DFT results

## Ir (iridium) (space group Fm-3m), solute W on the (111) surface, unreconstructed, with the B step (close-packed, with a triangular microfacet), on the vicinal (332) surface with terraces 12.5 Å wide, one W per 8.1 Å of step, with W as an adatom on the terrace, in an fcc hollow
DFT (PBEsol) results
magnetic moment of W: 0.0 μB